monoclinic Zn₂SnCs₂Te₄(010) surface (C2/m), film thickness 9.0 Å
functional: PBEsol
surface energy: 0.26 J/m²

tetragonal Bi₂O₂BrI (P4mm), free-standing 2D crystal, 1L
functional: HSEsol
remark: doubtful
ionization potential: 7.05 eV

monoclinic ThBaK₂S₄ (P2/m), chlorine-on-sulfur substitution (next to 2 Ba, 3 K and 1 Th), site fraction 1/16
functional: DD-r²SCANH
calculated gap between filled and empty levels: 0.000 eV

monoclinic Zn₃Mg₂SSe₄(010) surface (Cm), film thickness 6.0 Å
functional: HSEsol
calculated smallest direct gap: 3.267 eV

monoclinic Sc₃LuH₄O₄Se₄ (Cm)
functional: mBJ
remark: doubtful
hole mass (harmonic mean over directions): 0.777 m_e

Hf3Co4Ge4 (C2/m)
functional: HSEsol
density of states within about 0.4 eV of the Fermi level: 0.364 states/eV per atom

orthorhombic SnSrS₃ (Cmcm)
functional: GW (G₀W₀@r²SCAN)
calculated widest gap near the Fermi level: 1.310 eV
calculated gap between filled and empty levels: 1.310 eV

hR24-tungsten triboride(101̄0) surface, film thickness 7.5 Å
functional: PBEsol
work function: 5.52 eV